Simulation summary

With r2SCAN+U, we obtain for glaucochroite (CaMnSiO<sub>4</sub>) an enthalpy of formation of -3.0 eV/atom. Calculations on NiGeTeO<sub>6</sub> [P-31c, #163] with r2SCAN+U yield an enthalpy of formation of -1.4 eV/atom.